{"formula": "Mg3SeTe2", "sg": "#44", "xc": "LDA", "atomic volume [Å³ per atom]": 31}